With r2SCAN meta-GGA, we obtain for an In atom (bonded to 5 O; 3.90 Å from the defect) at an O vacancy (charge 0; the missing O was bonded to 1 In, 1 Ga and 2 Zn; nearest metals Zn at 1.5 Å, Ga at 1.7 Å, In at 1.9 Å, Zn at 2.6 Å and Zn at 3.6 Å) in amorphous InGaZnO_x (In/Ga/Zn molar ratio 2/1/2) (remark: such values missed their lab check, which had only other elements; a learned potential made the glass; the sign means little, as η is near 1) an indium-115 quadrupolar coupling C_Q of 157 MHz and an EFG asymmetry parameter η of 0.92.